When a free-standing 2D crystal of W<sub>3</sub>S<sub>4</sub>Se<sub>2</sub> (Cm) (2 layers) is calculated with GGA-PBE (remark: doubtful), the ionization energy is 5.60 eV.
We ran LDA on the (010) surface of KNO3 phase IV (Pnma) (7.9 Å film) and found that its electron affinity is 4.01 eV.